- Ni2Pa3B2N3 (space group I4/mmm): r2SCAN, from the optical spectrum plasma energy of the free electrons 3.00 eV